1. (100) CaMoO3 surface (#14), outermost layer CaO, subsurface O, from the bulk band edges: r2SCAN+U electron affinity 1.64 eV
2. (102) Ba2CuF6 surface (#139), outermost layer a half-occupied layer of F, subsurface Ba, from the bulk band edges: DFT-HSE06 electron affinity 3.24 eV
3. (10-10) rhombohedral cesium trichlorogermanate surface, outermost layer Cl, subsurface CsGe, from the bulk band edges: r2SCAN+rVV10 electron affinity 3.15 eV
4. (110) Mg4MnTe4Se surface (#82), outermost layer a half-occupied layer of Te, subsurface Mg, from the bulk band edges: DFT-HSE06 electron affinity 3.30 eV
5. AgSnO(AsO4) (#15), (11-1) facet, outermost layer O, subsurface Sn, from the bulk band edges: DFT-HSE06 electron affinity 4.89 eV
6. (111) Ni3GeS4 surface (#5), outermost layer S, subsurface 3 S, from the bulk band edges: DFT-r2SCAN electron affinity 5.78 eV
7. (110) wurtzite-stannite CZGeS surface, outermost layer ZnS, subsurface CuS, from the bulk band edges: DFT-r2SCAN electron affinity 3.99 eV
8. CuMnCrO4 (Imma), (110) surface, ending in half a plane of Cu over MnCrO2, from the bulk band edges: DFT-r2SCAN electron affinity 4.08 eV